Benchmark for Sr2Sb2O7 (Imma)

Band gap: lab: 3.86 eV | calculated: DD-RSH-CAM with spin-orbit coupling 5.03 eV; DD-r2SCANH with spin-orbit coupling 4.67 eV; PBEsol 1.59 eV; GW (G0W0@r2SCAN) 3.85 eV; r2SCAN 2.30 eV; an optimally tuned hybrid with spin-orbit coupling 4.29 eV; HSE06 3.34 eV; DD-RSH-CAM 5.14 eV; TM 1.74 eV; evGW0@r2SCAN 4.05 eV; r2SCAN+rVV10 2.34 eV; HLE17 1.91 eV; RS-DDH 4.25 eV; LDA 1.61 eV